{"compound": "amorphous InGaZnO4 of low density (4.75 g/cm³)", "system": "O atom (bonded to 1 In and 3 Zn; 3.53 Å from the defect) at an O vacancy holding one H (charge +1; as H on metal; the missing O was bonded to 2 In, 1 Ga and 1 Zn; nearest metals Zn at 2.1 Å, Ga at 2.2 Å, In at 2.6 Å, In at 2.7 Å and Ga at 3.3 Å)", "method": "LAK on r²SCAN geometries", "remark": "such values missed their lab check; a learned potential made the glass", "¹⁷O QCC (C_Q) [MHz]": -1.46}
{"compound": "In-Ga-Zn oxide (amorphous, 1:1:2 metal atomic ratio)", "system": "O atom (bonded to 2 Ga and 1 Zn at 1.82 to 2.06 Å), no defects, quench #2", "method": "HSE06 on r²SCAN geometries", "remark": "such values missed their lab check; a learned potential made the glass", "¹⁷O QCC (C_Q) [MHz]": -4.76}
{"compound": "amorphous oxide of Ga and Zn in the atomic ratio 2:1", "system": "O atom (bonded to 2 Ga and 1 Zn; 2.91 Å from the defect) (the lower in coupling of 2 such) at an O vacancy (charge 0; the missing O was bonded to 3 Ga; nearest metals Ga at 1.6 Å, Ga at 1.7 Å, Ga at 2.4 Å, Ga at 2.8 Å and Zn at 3.1 Å)", "method": "LAK on r²SCAN geometries", "remark": "such values missed their lab check; a learned potential made the glass; includes a lasting rearrangement of the glass", "¹⁷O QCC (C_Q) [MHz]": 4.62}
{"compound": "In-Ga-Zn oxide (amorphous, 5:1:6 metal atomic ratio)", "system": "O atom (bonded to 2 In and 2 Zn; 3.80 Å from the defect) at an O vacancy holding two H (charge 0; as two H on metals; the missing O was bonded to 1 In and 3 Zn; nearest metals Zn at 1.9 Å, Zn at 1.9 Å, In at 2.1 Å, Zn at 2.2 Å and In at 3.6 Å)", "method": "HSE06 on r²SCAN geometries", "remark": "such values missed their lab check; a learned potential made the glass", "¹⁷O QCC (C_Q) [MHz]": -3.45}
{"compound": "In-Ga-Zn oxide (amorphous, 1:2:1 metal atomic ratio)", "system": "O atom (bonded to 3 In and 1 Ga; 3.36 Å from the defect) at interstitial H (charge -1; as a hydroxyl; nearest metals Ga at 2.3 Å, In at 2.4 Å, Ga at 2.6 Å, Zn at 2.6 Å and In at 2.6 Å)", "method": "r²SCAN", "remark": "such values missed their lab check; a learned potential made the glass; metals trap two of the electrons, and in HSE06 such forms are almost never as stable as charge +1; includes a lasting rearrangement of the glass", "¹⁷O QCC (C_Q) [MHz]": -2.73, "asymmetry η_Q of the quadrupole coupling tensor": 0.67}
{"compound": "In-Ga-Zn oxide (amorphous, 2:1:2 metal atomic ratio)", "system": "O atom (bonded to 2 In and 2 Zn at 1.95 to 2.26 Å), no defects, quench #1", "method": "r²SCAN", "remark": "such values missed their lab check; a learned potential made the glass", "¹⁷O QCC (C_Q) [MHz]": -1.60, "asymmetry η_Q of the quadrupole coupling tensor": 0.51}
{"compound": "In-Ga-Zn oxide (amorphous, 4:1:1 metal atomic ratio)", "system": "O atom (bonded to 3 In and 1 Ga at 2.00 to 2.42 Å), no defects, quench #4", "method": "r²SCAN with semicore states", "remark": "such values missed their lab check; a learned potential made the glass", "¹⁷O QCC (C_Q) [MHz]": -3.80}
{"compound": "amorphous oxide of In and Ga in the atomic ratio 3:1", "system": "O atom (bonded to 4 In at 2.12 to 2.35 Å), no defects, quench #1", "method": "LAK on r²SCAN geometries", "remark": "such values missed their lab check; a learned potential made the glass; the sign means little, as η is near 1", "¹⁷O QCC (C_Q) [MHz]": 1.74}
{"compound": "In-Ga-Zn oxide (amorphous, 2:2:1 metal atomic ratio)", "system": "O atom (bonded to 1 In and 2 Ga; to 1 In and 3 Ga without the defect; 3.11 Å from the defect) at interstitial H (charge +1; as a hydroxyl; nearest metals In at 2.4 Å, In at 2.6 Å, Ga at 2.7 Å, In at 3.1 Å and In at 3.3 Å)", "method": "HSE06 on r²SCAN geometries", "remark": "such values missed their lab check; a learned potential made the glass; includes a lasting rearrangement of the glass", "¹⁷O QCC (C_Q) [MHz]": 4.66}
{"compound": "amorphous In2O3", "system": "O atom (bonded to 3 In; 3.10 Å from the defect) at an O vacancy (charge +2; the missing O was bonded to 4 In; nearest metals In at 2.1 Å, In at 2.2 Å, In at 2.3 Å, In at 2.7 Å and In at 3.5 Å)", "method": "r²SCAN", "remark": "such values missed their lab check; a learned potential made the glass; the structure isn't a minimum in HSE06; includes a lasting rearrangement of the glass", "¹⁷O QCC (C_Q) [MHz]": 4.95, "asymmetry η_Q of the quadrupole coupling tensor": 0.31}
{"compound": "In-Ga-Zn oxide (amorphous, 2:1:1 metal atomic ratio)", "system": "O atom (bonded to 2 In and 2 Zn; 3.62 Å from the defect) at an O vacancy holding one H (charge -1; as H on metal; the missing O was bonded to 2 In and 2 Zn; nearest metals Zn at 1.5 Å, In at 2.1 Å, In at 2.2 Å, Zn at 2.4 Å and In at 3.4 Å)", "method": "r²SCAN", "remark": "such values missed their lab check; a learned potential made the glass; it may ionize in a larger cell; metals trap two of the electrons, and in HSE06 such forms are almost never as stable as charge +1", "¹⁷O QCC (C_Q) [MHz]": 2.69, "asymmetry η_Q of the quadrupole coupling tensor": 0.58}
{"compound": "amorphous Ga2O3", "system": "O atom (bonded to 3 Ga; 3.54 Å from the defect) at an O vacancy (charge +2; the missing O was bonded to 3 Ga; nearest metals Ga at 2.0 Å, Ga at 2.1 Å, Ga at 2.7 Å, Ga at 3.0 Å and Ga at 3.0 Å)", "method": "r²SCAN", "remark": "such values missed their lab check; a learned potential made the glass", "¹⁷O QCC (C_Q) [MHz]": 5.94, "asymmetry η_Q of the quadrupole coupling tensor": 0.48}